DFT results

At the DFT (r2SCAN) level, the (010) surface of Ir3Si5 [P21/c] (ending in Si over half a plane of Ir2Si2 and 2 Ir) shows a surface formation energy of 1.83 J m⁻².

At the DFT (r2SCAN) level, a (11-20)-oriented surface of hexagonal Ho2In [P63/mmc, No. 194] (terminated by Ho2In over Ho2In) shows a surface formation energy of 0.99 J m⁻².

At the DFT (r2SCAN) level, the (001) surface of Mg6Pd [Cmcm] (ending in half a plane of Mg over Mg) shows a surface formation energy of 0.99 J m⁻².

According to DFT (r2SCAN), a (110)-oriented surface of cubic NiHg4 [Im-3m, No. 229] (terminated by half a plane of Hg over NiHg2) has a surface formation energy of 0.68 J m⁻².

According to DFT (r2SCAN), a (001)-oriented surface of monoclinic Ba2Ir2Ga2B [C2/m, No. 12] (terminated by Ba over Ga) has a surface formation energy of 0.42 J m⁻².

According to r2SCAN+U, a (110)-oriented surface of monoclinic BiMnGeO5 [C2/c, No. 15] (terminated by O over GeO) has a surface formation energy of 0.86 J m⁻².

According to DFT (r2SCAN), a (111)-oriented surface of cubic holmium hexaboride (HoB6) [Pm-3m, No. 221] (terminated by 3 B over Ho) has a surface formation energy of 1.40 J m⁻².

According to DFT (r2SCAN), a (101)-oriented surface of zircon-type holmium orthovanadate (terminated by Ho over 2 O) has a surface formation energy of 1.10 J m⁻².

At the r2SCAN+U level, a (101)-oriented surface of orthorhombic K2NaMnO4 [Fddd, No. 70] (terminated by K over Na) shows a surface formation energy of 0.41 J m⁻².

According to DFT (r2SCAN), a (111)-oriented surface of tetragonal NbRu2Ir [P4/mmm, No. 123] (terminated by NbRu2Ir over NbRu2Ir) has a surface formation energy of 2.58 J m⁻².

At the DFT (r2SCAN) level, a (001)-oriented surface of orthorhombic Ca2Ir2In [Immm, No. 71] (terminated by Ca over Ir2In) shows a surface formation energy of 0.91 J m⁻².

According to DFT (r2SCAN), a (110)-oriented surface of cubic ScTiFe4 [F-43m, No. 216] (terminated by half a plane of Fe over ScTiFe2) has a surface formation energy of 2.42 J m⁻².

At the DFT (r2SCAN) level, a (101)-oriented surface of orthorhombic Nb7B4C4 [Immm, No. 71] (terminated by B over Nb and C) shows a surface formation energy of 3.30 J m⁻².

At the DFT (r2SCAN) level, a (001)-oriented surface of tetragonal SrCo2As2 [I4/mmm, No. 139] (terminated by half a plane of Sr over As) shows a surface formation energy of 0.80 J m⁻².

At the DFT (r2SCAN) level, a (11-20)-oriented surface of rhombohedral CdGa4As4S [R3m, No. 160] (terminated by CdGa4As4S over CdGa4As4S) shows a surface formation energy of 0.65 J m⁻².

At the DFT (r2SCAN) level, the (112) surface of SrPdIn4 [Cmcm] (ending in In over Pd) shows a surface formation energy of 0.72 J m⁻².

According to r2SCAN+rVV10, a (11-20)-oriented surface of hexagonal KZnAs [P63/mmc, No. 194] (terminated by KZnAs over KZnAs) has a surface formation energy of 0.66 J m⁻².

At the DFT (r2SCAN) level, a (100)-oriented surface of tetragonal trimolybdenum phosphide (Mo3P) [I-42m, No. 121] (terminated by Mo over P (out of Mo2P), 2 Mo (out of Mo2P) and 2 Mo) shows a surface formation energy of 2.47 J m⁻².

According to r2SCAN+rVV10, the (010) surface of K2GeAs2 [Ibam] (ending in K over As) has a surface formation energy of 0.27 J m⁻².

At the DFT (r2SCAN) level, the (010) surface of CaCu2O4 [Pmna] (ending in half a plane of O over Cu) shows a surface formation energy of 0.79 J m⁻².

According to DFT (r2SCAN), a (103)-oriented surface of orthorhombic AgInSbS4 [Imma, No. 74] (terminated by half a plane of Sb over 3 S) has a surface formation energy of 0.31 J m⁻².

At the DFT (r2SCAN) level, the (100) surface of AuAl [P21/m] (ending in Al over Au) shows a surface formation energy of 1.30 J m⁻².

According to DFT (r2SCAN), a (110)-oriented surface of orthorhombic Hf3O3N2 [Cmcm, No. 63] (terminated by 2 N over O) has a surface formation energy of 1.22 J m⁻².

According to r2SCAN+U, a (041)-oriented surface of orthorhombic Ba4FeTaO8 [Cmmm, No. 65] (terminated by BaO over half a plane of Fe and 2 O) has a surface formation energy of 0.88 J m⁻².

According to DFT (r2SCAN), a (100)-oriented surface of monoclinic ZrGe2O6 [C2/c, No. 15] (terminated by O over Ge, O and O) has a surface formation energy of 0.68 J m⁻².

At the DFT (r2SCAN) level, a (001)-oriented surface of tetragonal SBN50 (BaSrNb4O12) [P4/mmm, No. 123] (terminated by half a plane of SrO2 over Nb2O4) shows a surface formation energy of 0.84 J m⁻².

According to DFT (r2SCAN), a (110)-oriented surface of triclinic KZn(HPO4)(H2PO4)·H2O [P-1, No. 2] (terminated by H (out of HO) over H (out of HO), O (out of HO), K, O (out of HO) and H2PO) has a surface formation energy of 0.29 J m⁻².

According to DFT (r2SCAN), the (111) surface of Tb3Tl5 [Cmcm] (ending in Tl over Tl and Tb) has a surface formation energy of 0.78 J m⁻².

At the DFT (r2SCAN) level, the (110) surface of GaAlTeO6 [P42nm] (ending in 3 O over Ga2Al2Te2O6) shows a surface formation energy of 1.47 J m⁻².

According to DFT (r2SCAN), a (010)-oriented surface of orthorhombic ordered NiGe0.5Si0.5 [Pmn21, No. 31] (terminated by Ge over 2 Ni) has a surface formation energy of 1.88 J m⁻².

At the r2SCAN+rVV10 level, a (30-31)-oriented surface of hexagonal Sc3AsTe3 [P63/m, No. 176] (terminated by half a plane of Te over half a plane of Te and ScAs) shows a surface formation energy of 0.66 J m⁻².

According to DFT (r2SCAN), the (103) surface of Sr2Cu2ZnO2S2 [I4/mmm] (ending in half a plane of ZnO over Sr) has a surface formation energy of 0.74 J m⁻².